First-principles data

GeO$_2$ (germanium dioxide) [Ama2] / r2SCAN / mean Ge on-site force constant: 613 N/m / mean O on-site force constant: 315 N/m
AlO$_3$V [P$\bar{1}$] / r2SCAN+U / mean Al on-site force constant: 302 N/m / mean V on-site force constant: 316 N/m / mean O on-site force constant: 250 N/m
willemite (zinc silicate) / r2SCAN / mean Zn on-site force constant: 191 N/m / mean Si on-site force constant: 719 N/m / mean O on-site force constant: 307 N/m
Zn2TeSe [Cm] / r2SCAN+rVV10 / mean Zn on-site force constant: 95 N/m / mean Te on-site force constant: 136 N/m / mean Se on-site force constant: 132 N/m
Ga$_2$Y [P6/mmm] / r2SCAN / mean Y on-site force constant: 88 N/m / mean Ga on-site force constant: 131 N/m
HfFeSi [Pnma] / r2SCAN / mean Hf on-site force constant: 209 N/m / mean Fe on-site force constant: 160 N/m / mean Si on-site force constant: 213 N/m
TiRuIrAl [F-43m] / r2SCAN / mean Ti on-site force constant: 224 N/m / mean Ru on-site force constant: 251 N/m / mean Ir on-site force constant: 260 N/m / mean Al on-site force constant: 167 N/m
SmBr$_3$ (samarium(III) bromide) [Cmcm] / r2SCAN+rVV10 / mean Sm on-site force constant: 124 N/m / mean Br on-site force constant: 71 N/m